Simulation summary

conversion of Ru(acac)2(CO)2* to co-adsorbed Ru(acac)(CO)2* and acac* on Ru(0001) covered beforehand with 5.7 CO per nm², 1.59 nm² cell, acac: acetylacetonate
functional: r²SCAN+rVV10//rev-vdW-DF2
remark: the same calculation in rev-vdW-DF2 missed its lab check on clean surfaces' barriers; a lower path may have been missed; DFT didn't follow the whole path
activation barrier from the adsorbed reactant: 1.11 eV

W_5/hydroxylated α-Al2O3(0001) with 15.3 μ-OH per nm², putative global minimum, unreacted with the surface
functional: DFT (PBEsol)
remark: the same calculation in r2SCAN+rVV10 missed its lab check; the intact adatom is only metastable; rests on an intact structure that is metastable against reacting with the surface
binding energy per atom against isolated adatoms (positive if bound): 4.35 eV

reaction 2 Ni(CH2CHCH2)2(g) + 3 Al(CH3)3(g) → Ni2Al3(s) + 4 CH3CHCH2(g) + 13/4 C2H4(g) + 5/2 CH4(g)
functional: ωB97M-V with measured sublimation enthalpies and rev-vdW-DF2's formation energy of the solid
remark: this method missed its lab check
reaction enthalpy at 298 K: -5.58 eV

dissociation of adsorbed N2H4 into adsorbed NH2NH and H on N(CH3)2-precovered Mo(110) (2.7 N(CH3)2 per nm²), cell cross-section 1.12 nm^2
functional: rev-vdW-DF2
remark: this method missed its lab check on clean surfaces' barriers
activation barrier from the adsorbed reactant: 0.42 eV
reverse activation barrier from the separately adsorbed products: 1.87 eV
energy of the transition state less that on the clean surface, both relative to the gas: 0.22 eV

transition state of the gas-phase ligand exchange Cu(acac)2 + SiH2I2 → Cu(acac)I + SiH2IOC(CH3)(CHC(CH3)(O)), doublet path; acac: acetylacetonate
functional: ωB97X-D3(BJ)
Cu-O distance (breaking bond): 1.92 Å
Cu-O Mayer bond order (breaking bond): 1.08
Si-I distance (breaking bond): 2.50 Å
Si-I Mayer bond order (breaking bond): 1.04
Cu-I distance (forming bond): 3.14 Å
Cu-I Mayer bond order (forming bond): 0.12

short-circuited Ta/o-Hf0.5Zr0.5O2/Ta heterostructure (polar Pca2_1 phase, all layers (001)-oriented), sharp-interface monodomain model, 8 cation planes, ordered alloy supercell, Ta (bcc, Im-3m) strained to the film's in-plane cell, cubic fluorite reference for P
functional: LDA on r²SCAN+rVV10 geometries
remark: the same calculation in r2SCAN+rVV10 missed its lab check; includes any change in the interface's bonding
change in the electron barrier on polarization switching (pointing away from the electrode minus toward it): 0.25 eV

zinc-blende GaP, Pd atom occupying a Ga lattice site (Pd_Ga), spin-3/2 center with charge 0 and near-Td symmetry
functional: r²SCAN on HSE06 geometries
remark: the ground state is unsure
net spin on all the Ga atoms: 0.31 electrons
net spin on all the P atoms: 1.82 electrons
net spin on all the Pd atoms: 0.87 electrons

reaction Sc(N(CH3)2)3* → Sc(CH3NCH2)(N(CH3)2)2* + H* on Sc/Si-terminated ScSi(010) (axes c < a < b)
functional: optB88-vdW//rev-vdW-DF2
remark: the same calculation in rev-vdW-DF2 missed its lab check; the barrier may be too low, as DFT didn't follow the whole path
activation barrier from the adsorbed reactant: 0.79 eV
energy of the transition state relative to the gas-phase reactant: -3.25 eV

As2Se3 (amorphous), one CO2 molecule, at one supercell's bottleneck, with a closest C–As contact of 2.92 Å and its centre 2.23 Å from the nearest atom of the empty host
functional: r²SCAN+rVV10
remark: not checked against measurements; a learned potential made the glass; a lower path may be missing
barrier to permeation (highest point of the easiest path through the glass, relative to the free gas): 0.93 eV
barrier to diffusion (highest point of the easiest path through the glass, relative to the lowest site): 1.14 eV
zero-point correction to the barrier to permeation: 0.02 eV

clean GaAs (110) facet, reaction Sb (adatom) + As (top layer) → Sb (top layer) + As (adatom) (incorporation of an adatom), periodic surface cell, 1.35 nm²
functional: r²SCAN+rVV10
mean length of the Sb atom's bonds to the host (in the top layer): 2.63 Å

initially bare 4H-SiC(11-20), after adsorbing 22.4 H per nm², 1.07 nm² cell
functional: r²SCAN+rVV10
remark: a rebuilt layer, which a real surface needn't reach
mean Bader charge before the modification (lifted surface Si bonded to 3 H of the added atoms): 2.74 e
mean Bader charge after the modification (lifted surface Si bonded to 3 H of the added atoms): 2.80 e
mean length of the intact back bonds to C before the modification (lifted surface Si bonded to 3 H of the added atoms): 1.775 Å
mean length of the intact back bonds to C after the modification (lifted surface Si bonded to 3 H of the added atoms): 1.886 Å

HfO2 in Pca21, La on Hf's site next to Y on Hf's site, in its lowest form at each charge
functional: HSE06 hybrid DFT
remark: not checked against measurements
relaxation volume (charge 0): 20.3 Å³
slope of the formation energy with tensile biaxial strain in the (001) plane (charge 0): -341 meV/%
slope of the formation energy with tensile strain under uniaxial stress along [100] (charge 0): -109 meV/%

hydroxylated monoclinic ZrO2(-111), with 4.5 bridging OH per nm², Cl atom (bonded to Zr of the surface; accepting an H bond from O) of reacted HfCp2Cl2 (split into C10H10ClHf (on O) and Cl (on Zr)), coverage 0.75 per nm²
functional: r²SCAN on r²SCAN+rVV10 geometries
remark: other products may be lower
Bader charge of Cl (ground state): -0.74 e
Bader charge of Cl (with the core hole, counting its charge): 0.02 e
adsorbate's gain of Bader electrons with the core hole (which overstates the charge transfer): 0.18

ZnInGaO4 in #160, Ca atom occupying a Ga lattice site (Ca_Ga), ordered host, 1×10²⁰ defects per cm³ in charge state -1, excluding free-carrier scattering
functional: PBEsol (partly with r²SCAN force constants) + T-matrix and Boltzmann transport
remark: the same calculation in r2SCAN missed its lab check on dopants that give free carriers; the real, disordered material conducts heat much less well
mean phonon-defect scattering rate from the mass change alone (1.5 THz): 0.10 ns⁻¹

initially clean Al(110) with 13.3 F atoms added per nm², recoil ejection of AlF from the surface, AlF kicked as a unit along the outward surface normal, shared ligands included, bound by 1 Al-Al, 5 Al-F and 1 F-Al bonds, Al 2.37 Å below the topmost atom, 0.90 nm² supercell, T = 0 K
functional: RPBE on r²SCAN geometries
remark: the same calculation in r2SCAN missed its lab check on differences between elements' cohesive energies
frozen-atom removal energy (to take neutral AlF far away with every atom frozen): 6.00 eV

the aqueous oxidation of the In-P bond of In(OH)2(H2O)-PH2 (a cluster model of InP) by H2O2, 6 further explicit waters, etchant at 1 mol/L, multistep oxidation
functional: ωB97M-V/SMD//B3LYP-D4
remark: this method missed its lab check; probably too high, as this functional overestimates saddles with a long O-O bond; the metal has fewer neighbors than in many solids, so may react far more easily than its film; the metal may hold too few waters; ωB97M-V's barriers on metals are below measured ones
gas-phase electronic part of the Gibbs energy barrier at 25 °C: 130.1 kJ/mol
continuum solvation part of the Gibbs energy barrier at 25 °C: -1.3 kJ/mol
zero-point part of the Gibbs energy barrier at 25 °C: -7.4 kJ/mol
thermal enthalpy part of the Gibbs energy barrier at 25 °C: 0.3 kJ/mol
entropic (-TΔS) part of the Gibbs energy barrier at 25 °C: 1.6 kJ/mol

amorphous oxide of In and Ga in the atomic ratio 3:1, O atom (bonded to 3 In; 2.05 Å from the defect) at interstitial H (charge +1; as a hydroxyl; nearest metals In at 2.4 Å, In at 2.6 Å, Ga at 2.8 Å, In at 2.8 Å and In at 3.0 Å)
functional: LAK on r²SCAN geometries
remark: such values missed their lab check; a learned potential made the glass; includes a lasting rearrangement of the glass
quadrupole coupling C_Q of ¹⁷O: 5.46 MHz

cyclo[CH2CH2CH2CH2CHCH]_ads → cyclo[CH2CH2CH2CHCHCH]_ads + H_ads at the Si/Ti-terminated Ti5Si3(0001) surface
functional: harmonic transition-state theory on r²SCAN+rVV10//rev-vdW-DF2
remark: the same calculation in rev-vdW-DF2 missed its lab check on barriers; run without spin, with rev-vdW-DF2's change with spin added; the program warned about an electronic state
log10 of the forward rate constant in s⁻¹ (200 °C): 7.8
log10 of the forward rate constant in s⁻¹ (300 °C): 8.8
log10 of the forward rate constant in s⁻¹ (400 °C): 9.5
log10 of the backward rate constant in s⁻¹ (300 °C, per site at unit coverages): -1.1
log10 of the reaction probability per collision from the gas (300 °C): 0.0

bond cleavage in SiH3Cl* giving SiH3* + Cl* on Si-terminated C54-TiSi2(111) after preadsorption of 15.4 F atoms nm⁻², cell cross-section 1.36 nm^2
functional: rev-vdW-DF2
remark: the layer has a lower arrangement that the search missed; the barrier may be too high, as the path starts above the reactants' lowest state; the surface itself rearranges; counts from the reactant's rearranged layer; the top may be too high, as its layer is in a higher form than the reactant's; may include a further rebuilding of the surface
Si-Cl distance in the transition state (breaking bond): 2.56 Å
magnitude of the transition state's imaginary frequency (rigid slab): 165 cm-1
net Bader charge on the adsorbate in the transition state: -0.14 e
zero-point correction to the forward barrier: 0.00 eV

a-In–Ga–Zn–O with cation ratio In:Ga:Zn = 1:3:6, nearest metal to an H on metal at an O vacancy holding two H (charge 0)
functional: HSE06 on r²SCAN geometries
remark: such values missed their lab check; a learned potential made the glass; some sites include a lasting rearrangement of the glass
size of the quadrupole coupling C_Q of ⁷¹Ga (mean over 7 sites where that is Ga): 19.4 MHz
size of the quadrupole coupling C_Q of ⁷¹Ga (lowest of 7 sites where that is Ga): 8.6 MHz
size of the quadrupole coupling C_Q of ⁷¹Ga (highest of 7 sites where that is Ga): 31.5 MHz
scatter (1σ) of the size of the quadrupole coupling C_Q of ⁷¹Ga (over 7 sites where that is Ga): 8.2 MHz

HfO2/SiO2 on Si(110), O atom (bonded to 3 Hf at 2.01 to 2.15 Å; 1.7 Å from the defect's centre; 0.8 Å into the amorphous HfO2 from the SiO2/HfO2 interface nearest the channel's upper face) at an O vacancy (charge +2; 0.6 Å into the amorphous SiO2 from the SiO2/HfO2 interface nearest the channel's upper face) in a stack
functional: HSE06 ΔSCF
remark: atoms' shifts narrowly missed their lab check; one small model of the interface; includes a wider rearrangement of the stack
core-level O 1s binding-energy shift (relative to the same atom without the defect): 1.04 eV

amorphous Ga2O3, O atom (bonded to 3 Ga; 3.46 Å from the defect) (the higher in coupling of 2 such) at interstitial H (charge +1; as a hydroxyl; nearest metals Ga at 2.4 Å, Ga at 2.4 Å, Ga at 2.5 Å, Ga at 2.5 Å and Ga at 2.6 Å)
functional: HSE06 on r²SCAN geometries
remark: such values missed their lab check; a learned potential made the glass
quadrupole coupling C_Q of ¹⁷O: 5.50 MHz

amorphous oxide of In and Zn in the atomic ratio 1:2, Zn atom (with a share of the trapped electrons; neighbours O at 1.94, 1.99 and 2.17 Å; nearest metal Zn at 2.44 Å; 1.83 Å from the defect) at an O vacancy holding one H (charge -1; as H on metal; the missing O was bonded to 4 Zn; nearest metals Zn at 1.8 Å, Zn at 1.8 Å, Zn at 2.0 Å, Zn at 2.1 Å and Zn at 2.9 Å)
functional: r2SCAN meta-GGA
remark: a learned potential made the glass; it may ionize in a larger cell; metals trap two of the electrons, and in HSE06 such forms are almost never as stable as charge +1
gain of s electrons in the atom's sphere (relative to the same atom without the defect): 0.06

reaction SiF3-OZr(OH)3 + H2O (aqueous Si–O cleavage, Zr silicate cluster model), model with 3 extra explicit waters, reacting associatively in pure water
functional: ωB97M-V/SMD//B3LYP-D4
remark: this method missed its lab check; includes the metal's uptake of water; the metal may hold too few waters; forms with a further bridge, which can be much lower, were left out
Gibbs energy of the reactant complex relative to the separated reactants (25 °C): -41.7 kJ/mol
Gibbs energy of the first transition state relative to the separated reactants (Si-O forms and H transfer, 25 °C): -18.5 kJ/mol
Gibbs energy of the first intermediate relative to the separated reactants (adduct, 25 °C): -50.9 kJ/mol
Gibbs energy of the second transition state relative to the separated reactants (2 H transfers, 25 °C): -2.2 kJ/mol
Gibbs energy of the second intermediate relative to the separated reactants (adduct, 25 °C): -35.7 kJ/mol
Gibbs energy of the third transition state relative to the separated reactants (Si-O forms, 25 °C): -10.4 kJ/mol

CH3CH2OH* dissociation to CH2CH2OH* and H* on the Ir(111) surface at a Cp precoverage of 1.9 nm⁻², cell cross-section 1.61 nm^2
functional: optB88-vdW//rev-vdW-DF2
remark: the same calculation in rev-vdW-DF2 missed its lab check on clean surfaces' barriers; the layer has a lower arrangement that the search missed; any barrier to entering the layer is left out
energy of the transition state relative to the gas-phase reactant: 0.20 eV

Hf(HBr)(NH2)Br3 adsorbed on Hf/N-terminated HfN(100)
functional: r²SCAN+rVV10//rev-vdW-DF2
remark: the same calculation in rev-vdW-DF2 missed its lab check
formation energy (against Hf(s), HBr(g), NH3(g) and H2(g)): -10.62 eV

cubic SrTiO3 (Pm-3m) doped with Cl on 2.08% of the O sites (1.0×10²¹ cm⁻³), periodic dopants in the neutral charge state, lattice vectors of the r2SCAN-relaxed undoped host, spin-orbit effects omitted
functional: TASK on r²SCAN geometries
remark: the same calculation in HSE06 missed its lab check; forms that distort the whole host were lower
theoretical change in the band gap on doping (between the host-like band edges): 0.121 eV

HfZrO4 in #7, complex of a C atom occupying an O lattice site and a C atom occupying an O lattice site (C_O–C_O), polar orthorhombic phase, Hf and Zr in alternate (001) planes, charge +1, spin 1/2, on the O site with 2 Hf and 2 Zr at a mean 2.19 Å and the O site with 2 Hf and 2 Zr at a mean 2.19 Å, about C1 symmetry, nucleus: C with 1 C at 1.30 Å, 2 Zr at 2.27 to 2.32 Å and 2 Hf at 2.52 to 2.89 Å, part of the defect, 1.3 Å from the atom with the most spin
functional: r²SCAN on HSE06 geometries
remark: this charge is never the stable one
net spin on the atom (in its Voronoi cell): 0.221 electrons

Si(100)-(2×1), with one H on each dimer atom, one impact of a neutral 5 eV H atom, incident along the normal, aimed at a point 0.1 Å from the highest Si atom, on a line that passes 0.58 Å from H 1.4 Å above the top and 0.10 Å from Si at the top, slab at 0 K, at the moment of the greatest force on the projectile
functional: r²SCAN molecular dynamics
remark: one trajectory, not a mean
force on the projectile: 13.9 eV/Å
distance from the projectile to the nearest Si atom: 1.14 Å
depth of the projectile (below the host's highest atom, negative above it): -1.05 Å

reaction SiHCl3* → SiCl3* + H* on Si-terminated MnP-type RhSi(011) (axes b < a < c) precovered with 3.8 PF3 per nm², cell cross-section 1.58 nm^2
functional: harmonic transition-state theory on r²SCAN+rVV10//rev-vdW-DF2
remark: the same calculation in rev-vdW-DF2 missed its lab check on clean surfaces' barriers; may be too fast, as any rise to the separated fragments isn't counted
log10 of the forward rate constant in s⁻¹ (200 °C): 9.4
log10 of the forward rate constant in s⁻¹ (300 °C): 9.7
log10 of the forward rate constant in s⁻¹ (400 °C): 10.0
log10 of the reaction probability per collision from the gas (300 °C, if the layer doesn't block it): -2.7

antipolar orthorhombic (Pbca) ZrO2 with Tb on 18.8% of the cation sites and compensating vacancies on 4.69% of the O sites, stress-free, one quasi-random Zr26Tb6O61 cell
functional: DFT (PBEsol)
remark: not checked against measurements; the antipolar phase is strongly distorted; a more distorted form of the stress-free antipolar phase is lower
shortest edge of the pseudocubic cell: 5.095 Å
middle edge of the pseudocubic cell: 5.153 Å
longest edge of the pseudocubic cell: 5.250 Å

saddle point for the gas-phase MoOCl3 + BCl3 → Mo(BCl2O)Cl4 addition, doublet path, step 2 of 2
functional: ωB97X-D3(BJ)
B-Cl distance (bond that the reaction breaks): 2.28 Å
B-Cl Mayer bond order (bond that the reaction breaks): 0.39
Mo-Cl distance (bond that the reaction forms): 2.42 Å
Mo-Cl Mayer bond order (bond that the reaction forms): 0.80
B-O distance (bond that the reaction forms): 1.45 Å
B-O Mayer bond order (bond that the reaction forms): 0.91